Computed values

a C vacancy near the interface of SiO2 on 4H-SiC(1-100) (site coordinated to 4 Si in the 4H-SiC layer, at a distance of 5.6 Å from interface 1) was studied in HSE06 (remark: one site in one model; shallow levels aren't counted), where its stable charge with the Fermi level at the VBM of 4H-SiC equals 2 e and its stable charge with the Fermi level at the CBM of 4H-SiC equals -4 e.